Calculated properties

With DFT (r2SCAN), we obtain for Sc2PtCu2 (space group No. 71) a shortest Cu–Cu bond length of 2.33 Å, a Pt–Cu nearest-neighbor distance of 2.61 Å and a Sc–Cu nearest-neighbor distance of 2.66 Å.

With DFT (r2SCAN), we obtain for LiCm5S8 (space group No. 82) a Li–S nearest-neighbor distance of 2.77 Å and a dNN(Cm–S) of 2.79 Å.

Calculations on BaAg2GeSe2S2 (space group Fmm2) with r2SCAN+rVV10 yield a Ge–S nearest-neighbor distance of 2.22 Å, a Ge–Se nearest-neighbor distance of 2.35 Å, an Ag–S nearest-neighbor distance of 2.63 Å and a Ba–S nearest-neighbor distance of 3.30 Å.

With r2SCAN+rVV10, we obtain for HgBi2 (space group No. 139) a Hg–Bi nearest-neighbor distance of 2.98 Å.

With r2SCAN+rVV10, we obtain for CsAgPSe3 (space group No. 14) a P–Se nearest-neighbor distance of 2.18 Å, an Ag–Se nearest-neighbor distance of 2.56 Å and a Cs–Se nearest-neighbor distance of 3.64 Å.

Calculations on BaPtAuSb2 (space group No. 11) with r2SCAN+rVV10 yield a Pt–Sb nearest-neighbor distance of 2.70 Å, an Au–Sb nearest-neighbor distance of 2.75 Å and a Ba–Pt nearest-neighbor distance of 3.28 Å.

With DFT (r2SCAN), we obtain for MgPt2Cu (space group No. 123) a Mg–Pt nearest-neighbor distance of 2.70 Å and a Pt–Cu nearest-neighbor distance of 2.70 Å.

Calculations on La2IrPt4Ga3 (space group No. 115) with DFT (r2SCAN) yield a Pt–Ga nearest-neighbor distance of 2.48 Å, an Ir–Pt nearest-neighbor distance of 2.64 Å and a La–Pt nearest-neighbor distance of 3.14 Å.

Calculations on Ag7Au3Zn (space group No. 156) with DFT (r2SCAN) yield an Au–Zn nearest-neighbor distance of 2.74 Å, a shortest Ag–Ag bond length of 2.83 Å and an Ag–Au nearest-neighbor distance of 2.83 Å.

Calculations on RbCe2S4 (space group No. 62) with r2SCAN+rVV10 yield a Ce–S nearest-neighbor distance of 2.75 Å and a Rb–S nearest-neighbor distance of 3.34 Å.

With DFT (r2SCAN), we obtain for Fr2PbF6 (space group No. 164) a Pb–F nearest-neighbor distance of 2.08 Å and a Fr–F nearest-neighbor distance of 3.18 Å.

Calculations on Cr3RuRh2 (space group No. 123) with DFT (r2SCAN) yield a Cr–Rh nearest-neighbor distance of 2.65 Å and a Cr–Ru nearest-neighbor distance of 2.65 Å.